Computed values

hafnon (HfSiO4), substitutional P impurity at the Si site (P_Si), charge 0, spin 1/2, about C2 symmetry, nucleus: Hf with 8 O at 2.11 to 2.30 Å, 3.01 Å from the atom with the most spin, mean of 2 alike; PBEsol on HSE06 geometries (remark: this charge is never the stable one); spin density integrated over the atom's Voronoi cell: 0.009 electrons
4H-SiC [P63mc, No. 186], silicon–carbon divacancy (V_Si–V_C), 4H polytype, charge -3, spin 1/2, on the hexagonal site of C and the quasi-cubic site of Si, about Cs symmetry, nucleus: Si with 3 C at 1.87 to 1.90 Å, with the most spin; r2SCAN on HSE06 geometries; spin density integrated over the atom's Voronoi cell: 0.399 electrons
diamond cubic Si [Fd-3m, No. 227], Sc at an interstitial site (Sc_i), charge +1, spin 1, about C3v symmetry, nucleus: Si with 4 Si at 2.35 to 2.48 Å and 1 Sc at 2.77 Å, 2.77 Å from the atom with the most spin, mean of 3 alike; HSE06 (remark: the ground state is unsure); spin density integrated over the atom's Voronoi cell: 0.072 electrons; s-orbital spin population in the atom's PAW sphere: -0.001 electrons; p-projected spin magnetization within the atom's PAW sphere: 0.009 electrons; integrated d spin density inside the atomic PAW sphere: 0.004 electrons
monoclinic HfO2 [P21/c], Ti on Hf's site, charge -2, spin 1, about C1 symmetry, nucleus: Hf with 7 O at 2.04 to 2.28 Å, 3.38 Å from the atom with the most spin; PBEsol on HSE06 geometries; spin density integrated over the atom's Voronoi cell: 0.025 electrons